Calculations on orthorhombic CrFeBAs (Pmn2_1, orthorhombic) with PET-OMat-S (machine-learned potential) yield a bulk modulus B0 of 155 GPa. With DFT-PBEsol, we obtain for MgCdHg3S5 (Imm2) a bulk modulus B0 of 60 GPa.